Calculated properties

Formula; Space group; Functional; Result
BaZn2Ga; R-3m; r2SCAN meta-GGA; worst-axis ρ0λ 22.2 ×10⁻¹⁶ Ω m²
In3 Mg2 Zr1; Cmmm; r2SCAN meta-GGA; worst-axis ρ0λ 25.7 ×10⁻¹⁶ Ω m²
Sc1 Ti3; P6_3/mmc; r2SCAN meta-GGA; "worst-axis ρ0λ 17.5 ×10⁻¹⁶ Ω m²; spin polarization of the current 2 %"
Co2 Ta1 Y1; P4/mmm; r2SCAN meta-GGA; worst-axis ρ0λ 56.2 ×10⁻¹⁶ Ω m²
Au3 O4; P2_1/c; r2SCAN meta-GGA; "worst-axis ρ0λ 47.0 ×10⁻¹⁶ Ω m²; spin polarization of the current -1 %"
Sc5Cu2Ga5; C2/m; r2SCAN meta-GGA; worst-axis ρ0λ 24.8 ×10⁻¹⁶ Ω m²
Ba2 Ga1 Pd6 Sn1; C2/m; r2SCAN meta-GGA; worst-axis ρ0λ 33.4 ×10⁻¹⁶ Ω m²
C1 Cr2 Mo1; Cmcm; r2SCAN meta-GGA; worst-axis ρ0λ 19.9 ×10⁻¹⁶ Ω m²